Relaxed structures from a DFT study of atomic H adsorbed on Ru(10-15) precovered with 14.8 H per nm²

They can include metastable forms and reference structures, such as a clean host or a free molecule. Learned potentials proposed many of the starting structures, and made any amorphous part.

A slab (H20Ru80), relaxed in rev-vdW-DF2 with the first 40 atoms held:
100
Lattice="12.5651 0 0 -1.1695 10.7792 0 0 0 22.5" pbc="T T F"
Ru 6.883 0.747 6
Ru 6.591 3.442 6
Ru 6.299 6.136 6
Ru 6.006 8.831 6
Ru 0.308 0.034 6.134
Ru 0.016 2.728 6.134
Ru -0.276 5.423 6.134
Ru -0.569 8.118 6.134
Ru 4.544 1.856 6.804
Ru 4.252 4.551 6.804
Ru 3.96 7.246 6.804
Ru 3.667 9.941 6.804
Ru 10.535 1.143 6.937
Ru 10.242 3.838 6.937
Ru 9.95 6.533 6.937
Ru 9.657 9.227 6.937
Ru 2.498 0.271 7.607
Ru 2.205 2.966 7.607
Ru 1.913 5.661 7.607
Ru 1.621 8.355 7.607
Ru 8.196 2.252 7.741
Ru 7.903 4.947 7.741
Ru 7.611 7.642 7.741
Ru 7.318 10.337 7.741
Ru 0.159 1.381 8.411
Ru -0.134 4.075 8.411
Ru -0.426 6.77 8.411
Ru -0.718 9.465 8.411
Ru 6.149 0.667 8.544
Ru 5.857 3.362 8.544
Ru 5.564 6.057 8.544
Ru 5.272 8.752 8.544
Ru 10.385 2.49 9.214
Ru 10.092 5.185 9.214
Ru 9.8 7.88 9.214
Ru 9.508 10.574 9.214
Ru 3.81 1.777 9.348
Ru 3.518 4.471 9.348
Ru 3.225 7.166 9.348
Ru 2.933 9.861 9.348
Ru 8.336 0.904 10.005
Ru 8.046 3.603 10.008
Ru 7.753 6.291 10.005
Ru 7.46 8.987 10.003
Ru 1.756 0.19 10.127
Ru 1.464 2.886 10.126
Ru 1.175 5.581 10.127
Ru 0.882 8.273 10.127
Ru 5.994 2.016 10.778
Ru 5.693 4.708 10.763
Ru 5.411 7.401 10.768
Ru 5.115 10.099 10.771
Ru 11.963 1.299 10.947
Ru 11.669 3.994 10.947
Ru 11.38 6.687 10.948
Ru 11.087 9.38 10.949
Ru 3.923 0.399 11.606
Ru 3.63 3.147 11.608
Ru 3.34 5.808 11.62
Ru 3.037 8.519 11.61
Ru 9.588 2.405 11.71
Ru 9.293 5.098 11.716
Ru 9.004 7.79 11.709
Ru 8.712 10.486 11.708
Ru 1.585 1.535 12.382
Ru 1.296 4.24 12.363
Ru 1.012 6.926 12.365
Ru 0.712 9.611 12.366
Ru 7.558 0.803 12.502
Ru 7.239 3.542 12.477
Ru 6.936 6.188 12.483
Ru 6.669 8.908 12.506
H 3.445 1.752 13.046
Ru 11.884 2.656 13.186
Ru 11.594 5.347 13.189
Ru 11.304 8.041 13.188
Ru 11.006 10.732 13.186
Ru 5.272 1.945 13.314
Ru 4.966 4.639 13.279
Ru 4.663 7.312 13.277
Ru 4.374 10.007 13.287
H 10.14 2.463 13.419
H 9.846 5.158 13.425
H 9.562 7.851 13.418
H 9.265 10.545 13.42
H 1.357 0.145 13.671
H 1.062 2.846 13.671
H 0.785 5.538 13.667
H 0.492 8.232 13.67
H 7.046 2.142 13.788
H 6.508 7.508 13.77
H 6.231 10.209 13.782
H 11.707 1.27 14.32
H 11.416 3.966 14.328
H 11.13 6.661 14.328
H 10.831 9.352 14.327
H 5.106 0.552 14.43
H 4.497 5.943 14.424
H 4.098 8.61 14.383
H 4.908 3.275 14.458

A slab (H20Ru80), relaxed in rev-vdW-DF2 with the first 40 atoms held:
100
Lattice="12.5651 0 0 -1.1695 10.7792 0 0 0 22.5" pbc="T T F"
Ru 6.883 0.747 6
Ru 6.591 3.442 6
Ru 6.299 6.136 6
Ru 6.006 8.831 6
Ru 0.308 0.034 6.134
Ru 0.016 2.728 6.134
Ru -0.276 5.423 6.134
Ru -0.569 8.118 6.134
Ru 4.544 1.856 6.804
Ru 4.252 4.551 6.804
Ru 3.96 7.246 6.804
Ru 3.667 9.941 6.804
Ru 10.535 1.143 6.937
Ru 10.242 3.838 6.937
Ru 9.95 6.533 6.937
Ru 9.657 9.227 6.937
Ru 2.498 0.271 7.607
Ru 2.205 2.966 7.607
Ru 1.913 5.661 7.607
Ru 1.621 8.355 7.607
Ru 8.196 2.252 7.741
Ru 7.903 4.947 7.741
Ru 7.611 7.642 7.741
Ru 7.318 10.337 7.741
Ru 0.159 1.381 8.411
Ru -0.134 4.075 8.411
Ru -0.426 6.77 8.411
Ru -0.718 9.465 8.411
Ru 6.149 0.667 8.544
Ru 5.857 3.362 8.544
Ru 5.564 6.057 8.544
Ru 5.272 8.752 8.544
Ru 10.385 2.49 9.214
Ru 10.092 5.185 9.214
Ru 9.8 7.88 9.214
Ru 9.508 10.574 9.214
Ru 3.81 1.777 9.348
Ru 3.518 4.471 9.348
Ru 3.225 7.166 9.348
Ru 2.933 9.861 9.348
Ru 8.343 0.9 10.004
Ru 8.046 3.602 10.005
Ru 7.754 6.293 10.015
Ru 7.467 8.994 10.016
Ru 1.755 0.191 10.104
Ru 1.467 2.881 10.114
Ru 1.173 5.579 10.117
Ru 0.889 8.28 10.12
Ru 5.984 2.012 10.8
Ru 5.694 4.701 10.815
Ru 5.406 7.407 10.798
Ru 5.121 10.104 10.804
Ru 11.964 1.306 10.945
Ru 11.092 9.373 10.95
Ru 11.676 3.997 10.962
Ru 11.387 6.689 10.961
Ru 3.89 0.421 11.614
Ru 3.607 3.12 11.602
Ru 3.319 5.813 11.605
Ru 3.045 8.51 11.61
Ru 9.594 2.399 11.704
Ru 9.322 5.096 11.73
Ru 9.038 7.802 11.729
Ru 8.758 10.502 11.714
Ru 1.552 1.498 12.326
Ru 1.295 4.224 12.346
Ru 1.039 6.933 12.348
Ru 0.7 9.655 12.33
Ru 7.576 0.823 12.492
Ru 7.28 3.501 12.493
Ru 6.951 6.212 12.532
Ru 6.693 8.918 12.523
Ru 11.057 10.739 13.148
Ru 11.885 2.623 13.196
H 8.19 4.991 13.2
Ru 11.665 5.361 13.2
H 7.891 7.666 13.212
Ru 11.368 8.075 13.203
H 7.691 10.381 13.24
Ru 5.309 1.937 13.294
Ru 4.992 4.627 13.309
Ru 4.672 7.358 13.266
Ru 4.395 9.992 13.26
H 10.12 2.465 13.411
H 9.966 5.177 13.418
H 9.671 7.872 13.421
H 4.14 0.46 13.455
H 3.863 3.129 13.463
H 3.579 5.834 13.468
H 1.051 2.805 13.669
H 0.823 5.537 13.695
H 0.539 8.269 13.675
H 6.431 0.73 14.067
H 6.162 3.371 14.078
H 5.836 6.07 14.081
H 5.495 8.783 14.104
H 11.685 1.245 14.317
H 11.431 3.969 14.313
H 11.174 6.68 14.327
H 10.867 9.361 14.332

A slab (H20Ru80), relaxed in rev-vdW-DF2 with the first 40 atoms held:
100
Lattice="12.5651 0 0 -1.1695 10.7792 0 0 0 22.5" pbc="T T F"
Ru 6.883 0.747 6
Ru 6.591 3.442 6
Ru 6.299 6.136 6
Ru 6.006 8.831 6
Ru 0.308 0.034 6.134
Ru 0.016 2.728 6.134
Ru -0.276 5.423 6.134
Ru -0.569 8.118 6.134
Ru 4.544 1.856 6.804
Ru 4.252 4.551 6.804
Ru 3.96 7.246 6.804
Ru 3.667 9.941 6.804
Ru 10.535 1.143 6.937
Ru 10.242 3.838 6.937
Ru 9.95 6.533 6.937
Ru 9.657 9.227 6.937
Ru 2.498 0.271 7.607
Ru 2.205 2.966 7.607
Ru 1.913 5.661 7.607
Ru 1.621 8.355 7.607
Ru 8.196 2.252 7.741
Ru 7.903 4.947 7.741
Ru 7.611 7.642 7.741
Ru 7.318 10.337 7.741
Ru 0.159 1.381 8.411
Ru -0.134 4.075 8.411
Ru -0.426 6.77 8.411
Ru -0.718 9.465 8.411
Ru 6.149 0.667 8.544
Ru 5.857 3.362 8.544
Ru 5.564 6.057 8.544
Ru 5.272 8.752 8.544
Ru 10.385 2.49 9.214
Ru 10.092 5.185 9.214
Ru 9.8 7.88 9.214
Ru 9.508 10.574 9.214
Ru 3.81 1.777 9.348
Ru 3.518 4.471 9.348
Ru 3.225 7.166 9.348
Ru 2.933 9.861 9.348
Ru 8.336 0.904 10.004
Ru 8.043 3.599 10.004
Ru 7.751 6.294 10.004
Ru 7.459 8.989 10.004
Ru 1.758 0.19 10.127
Ru 1.466 2.885 10.127
Ru 1.174 5.58 10.127
Ru 0.881 8.275 10.127
Ru 5.991 2.014 10.766
Ru 5.699 4.709 10.766
Ru 5.406 7.404 10.766
Ru 5.114 10.099 10.766
Ru 11.964 1.298 10.95
Ru 11.672 3.993 10.95
Ru 11.379 6.688 10.95
Ru 11.087 9.382 10.95
Ru 3.915 0.425 11.609
Ru 3.623 3.119 11.609
Ru 3.33 5.814 11.609
Ru 3.038 8.509 11.609
Ru 9.588 2.403 11.71
Ru 9.296 5.098 11.71
Ru 9.004 7.793 11.71
Ru 8.711 10.488 11.71
Ru 1.599 1.536 12.363
Ru 1.307 4.231 12.363
Ru 1.014 6.926 12.363
Ru 0.722 9.621 12.363
Ru 7.535 0.818 12.506
Ru 7.243 3.513 12.506
Ru 6.95 6.208 12.506
Ru 6.658 8.903 12.506
Ru 11.894 2.653 13.188
Ru 11.601 5.348 13.188
Ru 11.309 8.043 13.188
Ru 11.017 10.738 13.188
Ru 5.227 1.93 13.279
Ru 4.934 4.625 13.28
Ru 4.642 7.32 13.28
Ru 4.35 10.014 13.28
H 10.151 2.463 13.416
H 9.859 5.159 13.417
H 9.566 7.853 13.417
H 9.275 10.548 13.417
H 1.371 0.149 13.668
H 1.078 2.845 13.668
H 0.786 5.538 13.668
H 0.494 8.233 13.667
H 7.092 2.132 13.77
H 6.799 4.827 13.771
H 6.508 7.522 13.77
H 6.215 10.217 13.771
H 11.718 1.272 14.327
H 11.424 3.965 14.325
H 11.133 6.661 14.326
H 10.841 9.355 14.326
H 4.944 0.536 14.378
H 4.652 3.231 14.378
H 4.36 5.926 14.379
H 4.068 8.621 14.379

A slab (H20Ru80), relaxed in rev-vdW-DF2 with the first 40 atoms held:
100
Lattice="12.5651 0 0 -1.1695 10.7792 0 0 0 22.5" pbc="T T F"
Ru 6.883 0.747 6
Ru 6.591 3.442 6
Ru 6.299 6.136 6
Ru 6.006 8.831 6
Ru 0.308 0.034 6.134
Ru 0.016 2.728 6.134
Ru -0.276 5.423 6.134
Ru -0.569 8.118 6.134
Ru 4.544 1.856 6.804
Ru 4.252 4.551 6.804
Ru 3.96 7.246 6.804
Ru 3.667 9.941 6.804
Ru 10.535 1.143 6.937
Ru 10.242 3.838 6.937
Ru 9.95 6.533 6.937
Ru 9.657 9.227 6.937
Ru 2.498 0.271 7.607
Ru 2.205 2.966 7.607
Ru 1.913 5.661 7.607
Ru 1.621 8.355 7.607
Ru 8.196 2.252 7.741
Ru 7.903 4.947 7.741
Ru 7.611 7.642 7.741
Ru 7.318 10.337 7.741
Ru 0.159 1.381 8.411
Ru -0.134 4.075 8.411
Ru -0.426 6.77 8.411
Ru -0.718 9.465 8.411
Ru 6.149 0.667 8.544
Ru 5.857 3.362 8.544
Ru 5.564 6.057 8.544
Ru 5.272 8.752 8.544
Ru 10.385 2.49 9.214
Ru 10.092 5.185 9.214
Ru 9.8 7.88 9.214
Ru 9.508 10.574 9.214
Ru 3.81 1.777 9.348
Ru 3.518 4.471 9.348
Ru 3.225 7.166 9.348
Ru 2.933 9.861 9.348
Ru 8.336 0.904 10.027
Ru 8.044 3.597 10.015
Ru 7.751 6.297 10.014
Ru 7.459 8.989 10.027
Ru 1.766 0.19 10.117
Ru 1.47 2.886 10.118
Ru 1.177 5.58 10.117
Ru 0.887 8.275 10.117
Ru 5.987 2.017 10.758
Ru 5.691 4.708 10.754
Ru 5.403 7.4 10.758
Ru 5.107 10.097 10.756
Ru 11.965 1.295 10.96
Ru 11.673 3.992 10.958
Ru 11.379 6.689 10.957
Ru 11.087 9.385 10.959
Ru 3.938 0.432 11.607
Ru 3.637 3.121 11.602
Ru 3.344 5.817 11.602
Ru 3.06 8.505 11.61
Ru 9.602 2.413 11.747
Ru 9.307 5.1 11.71
Ru 9.02 7.786 11.747
Ru 8.734 10.49 11.747
Ru 1.638 1.542 12.346
Ru 1.331 4.242 12.349
Ru 1.04 6.918 12.348
Ru 0.764 9.625 12.343
Ru 7.469 0.817 12.519
Ru 7.213 3.513 12.502
Ru 6.921 6.202 12.501
Ru 6.593 8.889 12.52
H 8.423 2.277 13.219
Ru 11.969 2.659 13.192
Ru 11.629 5.352 13.187
H 7.838 7.667 13.219
Ru 11.386 8.053 13.192
H 7.538 10.362 13.197
Ru 11.1 10.746 13.194
Ru 5.226 1.916 13.278
Ru 4.944 4.626 13.283
Ru 4.638 7.334 13.278
Ru 4.354 10.015 13.28
H 10.27 2.469 13.427
H 9.885 5.163 13.413
H 9.686 7.873 13.426
H 9.398 10.558 13.426
H 1.445 0.158 13.675
H 1.143 2.852 13.674
H 0.806 5.541 13.668
H 0.563 8.237 13.672
H 6.761 4.825 13.808
H 11.773 1.275 14.326
H 11.461 3.959 14.321
H 11.168 6.676 14.323
H 10.9 9.362 14.327
H 4.78 3.237 14.415
H 4.498 5.948 14.418
H 5.171 0.56 14.454
H 4.293 8.647 14.455

A slab (H21Ru80), relaxed in rev-vdW-DF2 with the first 40 atoms held:
101
Lattice="12.5651 0 0 -1.1695 10.7792 0 0 0 22.5" pbc="T T F"
Ru 6.883 0.747 6
Ru 6.591 3.442 6
Ru 6.299 6.136 6
Ru 6.006 8.831 6
Ru 0.308 0.034 6.134
Ru 0.016 2.728 6.134
Ru -0.276 5.423 6.134
Ru -0.569 8.118 6.134
Ru 4.544 1.856 6.804
Ru 4.252 4.551 6.804
Ru 3.96 7.246 6.804
Ru 3.667 9.941 6.804
Ru 10.535 1.143 6.937
Ru 10.242 3.838 6.937
Ru 9.95 6.533 6.937
Ru 9.657 9.227 6.937
Ru 2.498 0.271 7.607
Ru 2.205 2.966 7.607
Ru 1.913 5.661 7.607
Ru 1.621 8.355 7.607
Ru 8.196 2.252 7.741
Ru 7.903 4.947 7.741
Ru 7.611 7.642 7.741
Ru 7.318 10.337 7.741
Ru 0.159 1.381 8.411
Ru -0.134 4.075 8.411
Ru -0.426 6.77 8.411
Ru -0.718 9.465 8.411
Ru 6.149 0.667 8.544
Ru 5.857 3.362 8.544
Ru 5.564 6.057 8.544
Ru 5.272 8.752 8.544
Ru 10.385 2.49 9.214
Ru 10.092 5.185 9.214
Ru 9.8 7.88 9.214
Ru 9.508 10.574 9.214
Ru 3.81 1.777 9.348
Ru 3.518 4.471 9.348
Ru 3.225 7.166 9.348
Ru 2.933 9.861 9.348
Ru 8.337 0.904 10.003
Ru 8.044 3.599 10.006
Ru 7.753 6.298 10.005
Ru 7.462 8.985 10.003
Ru 1.756 0.187 10.129
Ru 1.461 2.886 10.129
Ru 1.172 5.581 10.128
Ru 0.884 8.276 10.129
Ru 5.991 2.013 10.778
Ru 5.702 4.712 10.781
Ru 5.4 7.402 10.762
Ru 5.119 10.097 10.771
Ru 11.962 1.296 10.947
Ru 11.671 3.993 10.947
Ru 11.376 6.688 10.946
Ru 11.087 9.381 10.947
Ru 3.918 0.408 11.604
Ru 3.629 3.12 11.595
Ru 3.337 5.835 11.608
Ru 3.047 8.51 11.621
Ru 9.589 2.402 11.708
Ru 9.295 5.101 11.707
Ru 9 7.791 11.716
Ru 8.711 10.484 11.706
Ru 1.58 1.525 12.385
Ru 1.284 4.239 12.385
Ru 1.001 6.935 12.364
Ru 0.709 9.611 12.368
Ru 7.564 0.817 12.501
Ru 7.271 3.505 12.5
Ru 6.953 6.242 12.474
Ru 6.648 8.881 12.48
H 3.445 1.703 13.06
H 3.161 4.482 13.055
Ru 11.876 2.651 13.186
Ru 11.587 5.352 13.187
Ru 11.295 8.04 13.189
Ru 11.002 10.732 13.187
Ru 5.27 1.925 13.312
Ru 4.993 4.651 13.316
Ru 4.677 7.335 13.274
Ru 4.394 9.999 13.283
H 10.134 2.46 13.421
H 9.843 5.164 13.418
H 9.549 7.847 13.427
H 9.262 10.54 13.419
H 1.351 0.146 13.676
H 1.055 2.84 13.675
H 0.768 5.541 13.675
H 0.49 8.231 13.671
H 7.043 2.12 13.81
H 6.762 4.841 13.791
H 6.228 10.201 13.772
H 11.695 1.267 14.322
H 11.402 3.966 14.319
H 11.119 6.66 14.331
H 10.826 9.352 14.328
H 5.111 0.534 14.43
H 4.86 3.257 14.445
H 4.234 8.632 14.435
H 4.643 5.982 14.461

A slab (H21Ru80), relaxed in rev-vdW-DF2 with the first 40 atoms held:
101
Lattice="12.5651 0 0 -1.1695 10.7792 0 0 0 22.5" pbc="T T F"
Ru 6.883 0.747 6
Ru 6.591 3.442 6
Ru 6.299 6.136 6
Ru 6.006 8.831 6
Ru 0.308 0.034 6.134
Ru 0.016 2.728 6.134
Ru -0.276 5.423 6.134
Ru -0.569 8.118 6.134
Ru 4.544 1.856 6.804
Ru 4.252 4.551 6.804
Ru 3.96 7.246 6.804
Ru 3.667 9.941 6.804
Ru 10.535 1.143 6.937
Ru 10.242 3.838 6.937
Ru 9.95 6.533 6.937
Ru 9.657 9.227 6.937
Ru 2.498 0.271 7.607
Ru 2.205 2.966 7.607
Ru 1.913 5.661 7.607
Ru 1.621 8.355 7.607
Ru 8.196 2.252 7.741
Ru 7.903 4.947 7.741
Ru 7.611 7.642 7.741
Ru 7.318 10.337 7.741
Ru 0.159 1.381 8.411
Ru -0.134 4.075 8.411
Ru -0.426 6.77 8.411
Ru -0.718 9.465 8.411
Ru 6.149 0.667 8.544
Ru 5.857 3.362 8.544
Ru 5.564 6.057 8.544
Ru 5.272 8.752 8.544
Ru 10.385 2.49 9.214
Ru 10.092 5.185 9.214
Ru 9.8 7.88 9.214
Ru 9.508 10.574 9.214
Ru 3.81 1.777 9.348
Ru 3.518 4.471 9.348
Ru 3.225 7.166 9.348
Ru 2.933 9.861 9.348
Ru 8.336 0.905 10.001
Ru 8.044 3.598 10.002
Ru 7.751 6.295 10.004
Ru 7.459 8.989 10.004
Ru 1.758 0.191 10.128
Ru 1.467 2.885 10.128
Ru 1.171 5.579 10.129
Ru 0.879 8.275 10.128
Ru 5.992 2.014 10.764
Ru 5.699 4.71 10.769
Ru 5.406 7.404 10.773
Ru 5.115 10.098 10.769
Ru 11.964 1.298 10.949
Ru 11.672 3.992 10.949
Ru 11.378 6.687 10.947
Ru 11.086 9.383 10.949
Ru 3.916 0.416 11.611
Ru 3.623 3.128 11.612
Ru 3.335 5.788 11.604
Ru 3.037 8.536 11.604
Ru 9.589 2.402 11.709
Ru 9.295 5.097 11.707
Ru 9.003 7.793 11.71
Ru 8.712 10.489 11.707
Ru 1.597 1.537 12.365
Ru 1.296 4.221 12.367
Ru 1.001 6.925 12.382
Ru 0.71 9.628 12.366
Ru 7.538 0.822 12.503
Ru 7.247 3.511 12.504
Ru 6.967 6.201 12.5
Ru 6.673 8.912 12.5
H 2.849 7.124 13.06
Ru 11.887 2.651 13.189
Ru 11.589 5.343 13.186
Ru 11.295 8.044 13.187
Ru 11.011 10.739 13.189
Ru 5.23 1.93 13.274
Ru 4.956 4.618 13.284
Ru 4.665 7.322 13.31
Ru 4.37 10.026 13.284
H 10.145 2.459 13.418
H 9.848 5.153 13.418
H 9.551 7.855 13.421
H 9.269 10.551 13.416
H 1.368 0.15 13.671
H 1.075 2.842 13.671
H 0.768 5.536 13.672
H 0.475 8.232 13.673
H 7.095 2.133 13.773
H 6.819 4.825 13.771
H 6.449 7.516 13.793
H 6.234 10.223 13.771
H 11.714 1.271 14.33
H 11.413 3.962 14.326
H 11.118 6.658 14.322
H 10.827 9.357 14.326
H 4.959 0.546 14.383
H 4.671 3.225 14.384
H 4.503 5.936 14.43
H 4.209 8.641 14.43

A slab (H21Ru80), relaxed in rev-vdW-DF2 with the first 40 atoms held:
101
Lattice="12.5651 0 0 -1.1695 10.7792 0 0 0 22.5" pbc="T T F"
Ru 6.883 0.747 6
Ru 6.591 3.442 6
Ru 6.299 6.136 6
Ru 6.006 8.831 6
Ru 0.308 0.034 6.134
Ru 0.016 2.728 6.134
Ru -0.276 5.423 6.134
Ru -0.569 8.118 6.134
Ru 4.544 1.856 6.804
Ru 4.252 4.551 6.804
Ru 3.96 7.246 6.804
Ru 3.667 9.941 6.804
Ru 10.535 1.143 6.937
Ru 10.242 3.838 6.937
Ru 9.95 6.533 6.937
Ru 9.657 9.227 6.937
Ru 2.498 0.271 7.607
Ru 2.205 2.966 7.607
Ru 1.913 5.661 7.607
Ru 1.621 8.355 7.607
Ru 8.196 2.252 7.741
Ru 7.903 4.947 7.741
Ru 7.611 7.642 7.741
Ru 7.318 10.337 7.741
Ru 0.159 1.381 8.411
Ru -0.134 4.075 8.411
Ru -0.426 6.77 8.411
Ru -0.718 9.465 8.411
Ru 6.149 0.667 8.544
Ru 5.857 3.362 8.544
Ru 5.564 6.057 8.544
Ru 5.272 8.752 8.544
Ru 10.385 2.49 9.214
Ru 10.092 5.185 9.214
Ru 9.8 7.88 9.214
Ru 9.508 10.574 9.214
Ru 3.81 1.777 9.348
Ru 3.518 4.471 9.348
Ru 3.225 7.166 9.348
Ru 2.933 9.861 9.348
Ru 8.336 0.903 10.001
Ru 8.043 3.6 10.004
Ru 7.751 6.294 10.004
Ru 7.459 8.989 10.001
Ru 1.759 0.19 10.128
Ru 1.463 2.884 10.129
Ru 1.171 5.581 10.128
Ru 0.881 8.275 10.128
Ru 5.991 2.015 10.769
Ru 5.698 4.709 10.773
Ru 5.407 7.403 10.769
Ru 5.115 10.099 10.764
Ru 11.964 1.297 10.949
Ru 11.67 3.992 10.947
Ru 11.378 6.688 10.949
Ru 11.087 9.383 10.949
Ru 3.915 0.433 11.611
Ru 3.627 3.093 11.604
Ru 3.33 5.842 11.604
Ru 3.039 8.5 11.611
Ru 9.588 2.402 11.707
Ru 9.295 5.098 11.71
Ru 9.004 7.794 11.707
Ru 8.712 10.486 11.709
Ru 1.589 1.526 12.366
Ru 1.293 4.231 12.382
Ru 1.002 6.933 12.366
Ru 0.72 9.621 12.365
Ru 7.539 0.817 12.504
Ru 7.259 3.506 12.5
Ru 6.965 6.218 12.5
Ru 6.661 8.906 12.503
H 3.141 4.43 13.059
Ru 11.882 2.649 13.186
Ru 11.587 5.349 13.187
Ru 11.303 8.044 13.188
Ru 11.01 10.735 13.189
Ru 5.248 1.923 13.284
Ru 4.957 4.628 13.31
Ru 4.661 7.331 13.284
Ru 4.352 10.015 13.274
H 10.141 2.459 13.418
H 9.844 5.159 13.42
H 9.561 7.856 13.416
H 9.268 10.544 13.418
H 1.367 0.147 13.671
H 1.06 2.841 13.672
H 0.767 5.538 13.673
H 0.491 8.234 13.67
H 7.112 2.13 13.771
H 6.742 4.821 13.793
H 6.525 7.528 13.771
H 6.218 10.218 13.773
H 11.705 1.267 14.326
H 11.411 3.963 14.322
H 11.119 6.662 14.325
H 10.837 9.355 14.33
H 4.963 0.53 14.384
H 4.795 3.241 14.43
H 4.501 5.946 14.43
H 4.082 8.63 14.383

A slab (H21Ru80), relaxed in rev-vdW-DF2 with the first 40 atoms held:
101
Lattice="12.5651 0 0 -1.1695 10.7792 0 0 0 22.5" pbc="T T F"
Ru 6.883 0.747 6
Ru 6.591 3.442 6
Ru 6.299 6.136 6
Ru 6.006 8.831 6
Ru 0.308 0.034 6.134
Ru 0.016 2.728 6.134
Ru -0.276 5.423 6.134
Ru -0.569 8.118 6.134
Ru 4.544 1.856 6.804
Ru 4.252 4.551 6.804
Ru 3.96 7.246 6.804
Ru 3.667 9.941 6.804
Ru 10.535 1.143 6.937
Ru 10.242 3.838 6.937
Ru 9.95 6.533 6.937
Ru 9.657 9.227 6.937
Ru 2.498 0.271 7.607
Ru 2.205 2.966 7.607
Ru 1.913 5.661 7.607
Ru 1.621 8.355 7.607
Ru 8.196 2.252 7.741
Ru 7.903 4.947 7.741
Ru 7.611 7.642 7.741
Ru 7.318 10.337 7.741
Ru 0.159 1.381 8.411
Ru -0.134 4.075 8.411
Ru -0.426 6.77 8.411
Ru -0.718 9.465 8.411
Ru 6.149 0.667 8.544
Ru 5.857 3.362 8.544
Ru 5.564 6.057 8.544
Ru 5.272 8.752 8.544
Ru 10.385 2.49 9.214
Ru 10.092 5.185 9.214
Ru 9.8 7.88 9.214
Ru 9.508 10.574 9.214
Ru 3.81 1.777 9.348
Ru 3.518 4.471 9.348
Ru 3.225 7.166 9.348
Ru 2.933 9.861 9.348
Ru 8.337 0.907 10.005
Ru 8.045 3.597 10.007
Ru 7.753 6.294 10.003
Ru 7.461 8.989 10.001
Ru 1.757 0.189 10.129
Ru 1.46 2.884 10.13
Ru 1.171 5.579 10.129
Ru 0.882 8.275 10.129
Ru 5.987 2.014 10.768
Ru 5.701 4.709 10.779
Ru 5.408 7.403 10.769
Ru 5.117 10.101 10.769
Ru 11.96 1.297 10.943
Ru 11.672 3.991 10.946
Ru 11.377 6.687 10.948
Ru 11.086 9.383 10.948
Ru 3.925 0.408 11.615
Ru 3.632 3.119 11.598
Ru 3.332 5.833 11.609
Ru 3.038 8.508 11.613
Ru 9.586 2.404 11.715
Ru 9.295 5.098 11.709
Ru 9.005 7.793 11.708
Ru 8.711 10.488 11.707
Ru 1.589 1.526 12.391
Ru 1.282 4.24 12.387
Ru 0.999 6.933 12.367
Ru 0.708 9.607 12.368
Ru 7.533 0.835 12.479
Ru 7.249 3.486 12.477
Ru 6.974 6.228 12.499
Ru 6.671 8.901 12.502
H 3.375 1.661 13.037
H 3.158 4.471 13.061
Ru 11.873 2.649 13.185
Ru 11.583 5.351 13.188
Ru 11.296 8.04 13.189
Ru 11.002 10.733 13.186
Ru 5.28 1.927 13.288
Ru 4.99 4.63 13.317
Ru 4.669 7.334 13.283
Ru 4.39 10.02 13.285
H 10.128 2.459 13.428
H 9.84 5.165 13.42
H 9.555 7.853 13.419
H 9.262 10.54 13.419
H 1.349 0.149 13.677
H 1.053 2.836 13.675
H 0.764 5.538 13.678
H 0.488 8.23 13.674
H 6.764 4.808 13.788
H 6.516 7.529 13.784
H 6.23 10.23 13.766
H 11.698 1.265 14.324
H 11.396 3.965 14.318
H 11.117 6.662 14.331
H 10.825 9.352 14.326
H 4.544 5.955 14.436
H 4.123 8.634 14.395
H 5.229 0.567 14.455
H 4.967 3.251 14.467
